DFT results

Calculations on ScTaCo2Sb2 in Pmn2_1, orthorhombic with DFT-r2SCAN yield an elastic modulus c44 of 79.7 GPa, an elastic modulus c55 of 78.8 GPa and an elastic modulus c66 of 103 GPa. With DFT-r2SCAN, we obtain for FeNiRhIr in Pmm2, orthorhombic an elastic modulus c11 of 386 GPa, an elastic modulus c12 of 218 GPa, an elastic modulus c13 of 111 GPa, an elastic modulus c22 of 320 GPa, an elastic modulus c23 of 207 GPa and an elastic modulus c33 of 416 GPa. With DFT-r2SCAN, we obtain for Ni5AlAs2 in Immm, orthorhombic an elastic modulus c11 of 227 GPa, an elastic modulus c12 of 129 GPa, an elastic modulus c13 of 127 GPa, an elastic modulus c22 of 260 GPa, an elastic modulus c23 of 115 GPa and an elastic modulus c33 of 321 GPa. Calculations on Ca2Pt2AlSn3 in Cm with DFT-r2SCAN yield an elastic modulus c44 of 68.9 GPa, an elastic modulus c55 of 38.8 GPa, an elastic modulus c66 of 39.1 GPa, an elastic modulus c15 of -6.7 GPa, an elastic modulus c25 of -1.0 GPa and an elastic modulus c35 of -3.4 GPa. Calculations on Pd8Al21 in I4_1/a, tetragonal with DFT-r2SCAN yield an elastic modulus c11 of 212 GPa, an elastic modulus c12 of 93.6 GPa, an elastic modulus c13 of 82.6 GPa, an elastic modulus c33 of 192 GPa, an elastic modulus c44 of 61.6 GPa and an elastic modulus c66 of 52.7 GPa. With DFT-r2SCAN, we obtain for FeIr5In4 in P4/mmm, tetragonal an elastic modulus c11 of 307 GPa, an elastic modulus c12 of 120 GPa, an elastic modulus c13 of 189 GPa, an elastic modulus c33 of 243 GPa, an elastic modulus c44 of 93.7 GPa and an elastic modulus c66 of 83.4 GPa. With DFT-r2SCAN, we obtain for FePd5 in P-62m an elastic modulus c11 of 264 GPa, an elastic modulus c12 of 158 GPa, an elastic modulus c13 of 133 GPa, an elastic modulus c33 of 289 GPa and an elastic modulus c44 of 41.8 GPa. Calculations on Ca5Ni4 in C2/m with DFT-r2SCAN yield an elastic modulus c44 of 23.1 GPa, an elastic modulus c55 of 25.7 GPa, an elastic modulus c66 of 28.8 GPa, an elastic modulus c15 of -1.5 GPa, an elastic modulus c25 of 0.9 GPa and an elastic modulus c35 of -9.3 GPa. Calculations on Rh5GaB2 in Immm with DFT-r2SCAN yield an elastic modulus c44 of 96.6 GPa, an elastic modulus c55 of 111 GPa and an elastic modulus c66 of 58.6 GPa. Calculations on NiAu2Sn4 in C2/m with DFT-r2SCAN yield an elastic modulus c46 of 23.9 GPa. Calculations on Ba3ZnNb2O9 in P-3m1, trigonal with DFT-r2SCAN yield an elastic modulus c11 of 260 GPa, an elastic modulus c12 of 98.4 GPa, an elastic modulus c13 of 84.3 GPa, an elastic modulus c33 of 278 GPa, an elastic modulus c44 of 60.2 GPa and an elastic modulus c14 of 20.0 GPa. Calculations on C13H12N4O in P2_1, monoclinic with r2SCAN+rVV10 yield an elastic modulus c11 of 12.3 GPa, an elastic modulus c12 of 12.3 GPa, an elastic modulus c13 of 8.9 GPa, an elastic modulus c22 of 21.6 GPa, an elastic modulus c23 of 11.7 GPa and an elastic modulus c33 of 16.6 GPa.